1. 3C-SiC in F-43m, B on Si's site next to C on Si's site, 3C polytype, charge 0, spin 1/2, about Cs symmetry: PBEsol on HSE06 geometries net spin on all the B atoms 0.03 electrons, net spin on all the C atoms 0.89 electrons, net spin on all the Si atoms 0.08 electrons
2. wurtzite gallium nitride in No. 186, Fe_Ga–B_Ga pair, Q = -1, S = 2, ~C1: PBEsol on HSE06 geometries net spin on all the B atoms 0.01 electrons, net spin on all the Fe atoms 3.42 electrons, net spin on all the Ga atoms 0.11 electrons, net spin on all the N atoms 0.46 electrons